At the DFT-PBE level, the (101) facet of La2O2Te (space group No. 139) (slab thickness = 3.9 Å) shows a surface energy of 0.62 J/m2.
At the DFT-PBE level, the (001) facet of TiN (slab thickness = 8.4 Å) (remark: doubtful: it includes the strain energy of another functional's geometry) shows a surface energy of 1.25 J/m2.
At the PW91 level, the (001) facet of Ti6GaAl5 (space group No. 12) (slab thickness = 5.9 Å) (remark: doubtful: it includes the strain energy of another functional's geometry) shows a surface energy of 1.75 J/m2.
Experiment gives SiO2 (phase not stated) a mean surface energy of 0.287 J/m². At the DFT-PBEsol level, the (100) surface of stishovite (SiO2) (space group P42/mnm) (10.5 Å film) shows a surface energy of 1.29 J/m2.
At the MACE-MPA-0 (machine-learned potential) level, the (010) facet of ordered AlP0.6As0.4 (space group No. 44) (slab thickness = 9.8 Å) shows a surface energy of 0.67 J/m2.
At the DFT-PBE level, the (001) facet of FeB-type TiSi (slab thickness = 10.0 Å) shows a surface energy of 2.41 J/m2.
According to PET-OMat-S (machine-learned potential), the (10-10) facet of TaSiC2 (space group No. 186) (slab thickness = 13.9 Å) has a surface energy of 1.49 J/m2.
At the WC level, the (0001) facet of trigonal Te (slab thickness = 9.9 Å) (remark: doubtful: it includes the strain energy of another functional's geometry) shows a surface energy of 0.48 J/m2.